Simulation summary

According to r²SCAN+U, trigonal Ni2SrRb3F9 (No. 164) has an average electron effective mass of 22.00 m_e.
At the r²SCAN+rVV10 level, triclinic Ag2BaTe2Se6 (No. 2) shows a hole effective mass at 4° from [110] of 0.27 m_e, a hole effective mass at 16° from [1−1−1] of 0.49 m_e and a hole effective mass at 21° from [1−11] of 1.4 m_e.